Calculations on Ga₅Al₃TeSe₇ (P3m1, no. 156) (-1.5% isotropic strain within the (0001) plane) with DFT (LDA) yield a hole effective mass (harmonic mean over directions) of 0.258 mₑ.
With rev-vdW-DF2, we obtain for GaBr₂ (C2/m, no. 12) (at 6 GPa) (remark: doubtful) a hole effective mass (harmonic mean over directions) of 0.573 mₑ.
Calculations on Ag₂AlBO₄ (I-4, no. 82) with DFT (r2SCAN) (remark: doubtful) yield a hole effective mass (harmonic mean over directions) of 3.000 mₑ.
Calculations on CrSBr (C2/m, no. 12) with hybrid DFT (HSE06) (remark: doubtful) yield a hole effective mass (harmonic mean over directions) of 1.255 mₑ.
Calculations on In2HfBr2I4 (C2/m) with DFT (r2SCAN) yield a hole effective mass (harmonic mean over directions) of 0.748 mₑ.
Calculations on CO₂ phase III (at 8 GPa) with rVV10 yield a hole effective mass (harmonic mean over directions) of 1.954 mₑ.
Calculations on Ba₂SnSeS₆ (Pmn2₁, no. 31) with DFT-PBEsol yield a hole effective mass (harmonic mean over directions) of 0.615 mₑ.
Calculations on Cu₂Al₂SSe₃ (P1, no. 1) with DFT (r2SCAN) yield a hole effective mass (harmonic mean over directions) of 0.565 mₑ.
With DFT-PBEsol, we obtain for LiGa₃As₂Se₂ (P-4m2, no. 115) a hole effective mass (harmonic mean over directions) of 0.208 mₑ, a Hill shear modulus of 25.75 GPa, an isotropic Young's modulus in the Voigt–Reuss–Hill (VRH) scheme of 66.01 GPa, a c11 of 109.2 GPa and a c12 of 17.34 GPa.
With PBEsol+D3, we obtain for LiGaGeO₄ (I-4, no. 82) (remark: doubtful) a hole effective mass (harmonic mean over directions) of 4.171 mₑ.
With DFT-PBEsol, we obtain for rock-salt RbF (Fm-3m, no. 225) (under uniaxial strain of +1% in the [001] direction) (remark: doubtful) a hole effective mass (harmonic mean over directions) of 2.717 mₑ.
Calculations on Sr₂TeI₂ (R-3m, no. 166) with vdW-DF-cx yield a hole effective mass (harmonic mean over directions) of 0.577 mₑ, a Hill shear modulus of 10.52 GPa, an isotropic Young's modulus in the Voigt–Reuss–Hill (VRH) scheme of 26.92 GPa, a c11 of 38.78 GPa and a c12 of 11.96 GPa.
Calculations on HfAl₂F₈ (C2/m, no. 12) (-1% isotropic strain within the (010) plane) with DFT (r2SCAN) yield a hole effective mass (harmonic mean over directions) of 2.243 mₑ, an elastic strain energy of 2.096 meV atom⁻¹ and a mean in-plane stress (negative in compression) of -1.971 GPa.
With r²SCAN+rVV10, we obtain for C₂₂H₁₀Cl₄N₂ (P-1, no. 2) (at 3 GPa) (remark: doubtful) a hole effective mass (harmonic mean over directions) of 1.447 mₑ.
With DFT-PBEsol, we obtain for Ca₂WSeO₈ (P2/c, no. 13) (under uniaxial strain of +2.25% in the [100] direction) a hole effective mass (harmonic mean over directions) of 2.237 mₑ, an elastic strain energy of 1.518 meV atom⁻¹ and a σ (uniaxial, tension positive) of 1.935 GPa.
With DFT-PBEsol, we obtain for chalcopyrite-type CuPN₂ (uniaxial [001] strain of -2.4%, laterally clamped) a hole effective mass (harmonic mean over directions) of 1.751 mₑ, a median energy of optical excitations of 7.450 eV, an elastic strain energy of 6.419 meV atom⁻¹ and a σ (uniaxial, tension positive) of -8.770 GPa.
Calculations on C₂Cl₄N₃P (Cmcm, no. 63) (at 1 GPa) with DFT (LDA) yield a hole effective mass (harmonic mean over directions) of 1.354 mₑ.
With DFT (r2SCAN), we obtain for MgAgAlSe₃ (Cm, no. 8) (uniaxial [010] strain of -3%, laterally clamped) a hole effective mass (harmonic mean over directions) of 0.922 mₑ, an elastic strain energy of 6.119 meV atom⁻¹ and a σ (uniaxial, tension positive) of -2.628 GPa.
Calculations on Cd2Zn2Se3Te (C2) with vdW-DF-cx yield a hole effective mass (harmonic mean over directions) of 0.185 mₑ.
Calculations on Zr₂N₂O (I4/mmm, no. 139) (+2% isotropic strain within the (100) plane) with SCAN+rVV10 (remark: doubtful) yield a hole effective mass (harmonic mean over directions) of 0.784 mₑ.
With DFT (LDA), we obtain for Pb2Zn3Se5 (R3m) (at 3 GPa) a hole effective mass (harmonic mean over directions) of 0.444 mₑ.
Calculations on PbHg₂Zn₃Se₆ (Pmm2, no. 25) with DFT (r2SCAN) yield a hole effective mass (harmonic mean over directions) of 0.913 mₑ and a median energy of optical excitations of 4.307 eV.
With DFT-PBEsol, we obtain for GeTiO₃ (Amm2, no. 38) a hole effective mass (harmonic mean over directions) of 0.659 mₑ.
With vdW-DF-C09, we obtain for Cs₂GeClBr₃ (Immm, no. 71) (-3% isotropic strain within the (001) plane) a hole effective mass (harmonic mean over directions) of 0.148 mₑ.